First-principles data

When tetragonal Ga5Sn3 in P4/mmm is calculated with DFT (PBEsol), the E_f is 0.03 eV per atom.
We ran DFT (LDA) on orthorhombic UCr2 in Imma and found that its E_f is 0.23 eV per atom.